Simulation summary

With DFT-r2SCAN, we obtain for the (110) facet of Re3N4 (I-43d) (remark: perhaps lowered by a distortion) a surface energy of 0.5 J/m2.

Calculations on the (0001) facet of LaGaAl (P63/mmc) with DFT-r2SCAN yield a surface energy of 1.3 J/m2.

Calculations on the (20-21) facet of NbMnSi (P-62m) with DFT-PBEsol yield a surface energy of 2.7 J/m2.

Calculations on the (111) facet of Ba3RhNb4O15 (P4/mbm) with DFT-r2SCAN yield a surface energy of 1.0 J/m2.